Computed values

According to optB88-vdW//rev-vdW-DF2, the formation of C* and O* from surface-bound CO on the (110) facet of Mo with preadsorbed F at an areal density of 10.7 nm⁻² (1.12 nm² of surface per periodic cell) (remark: the same calculation in rev-vdW-DF2 missed its lab check on clean surfaces' barriers; the layer has a lower arrangement that the search missed) has a reverse activation barrier from the separately adsorbed products of 2.93 eV and an energy of the transition state less that on the clean surface, both relative to the gas of 0.84 eV.

According to HSE06 on r2SCAN geometries, InAlP2:Be (P-4m2, 12.5% of Al sites, [Be] = 1.4×10²¹ cm⁻³) (ordered alloy, neutral dopants in a periodic supercell, undoped r2SCAN lattice parameters, without SOC) (remark: not checked against measurements) has a band velocity relative to the undoped band's (corrected for the array's band folding, at the Fermi surface) of 1.02, a spectral weight kept by the unfolded band (at the Fermi surface) of 95 %, a share of the band on Be (at the Fermi surface) of 1.3 % and a share of the band on the replaced atom before doping (at the Fermi surface) of 0.7 %.

At the optB88-vdW on rev-vdW-DF2 geometries level, an ordered monolayer of the phosphonic acid C11H23O3P (R-PO(OH)2 → RPO3H* + H*, R = undec-10-enyl, H* on a surface anion) on bare rutile TiO2(110) (Γ = 3.49 molecules nm⁻², 2/cell) (remark: not checked against measurements; sensitive to the slab's thickness; protons moved, so the layer isn't quite the equation's product) shows a reaction energy per molecule (from the uncoated surface and the gas, negative if favourable) of -3.64 eV.

According to ωB97M-V/SMD//B3LYP-D4, the aqueous oxidation of the Si-Si bond of SiF3-SiF3 (a cluster model of silicon) by peracetic acid (stepwise oxidation mechanism, 3 additional explicit waters, etchant concentration 1 mol/L) (remark: this method missed its lab check; in ωB97M-V/SMD it lies below a neighboring minimum, so is no barrier from that side) has a Gibbs energy of the third transition state relative to the separated reactants (H transfer, 25 °C) of -9.8 kJ/mol.